wurtzite AlN (P63mc), Li on Al's site next to a vacancy of N, charge +2, spin 1/2, about Cs symmetry, nucleus: N with 3 Al at 1.88 to 1.90 Å and 1 Li at 2.20 Å, with the most spin; r²SCAN on HSE06 geometries; quadrupole coupling eQVzz/h of ¹⁴N 4.69 MHz; net spin on the atom (in its Voronoi cell) 0.621 electrons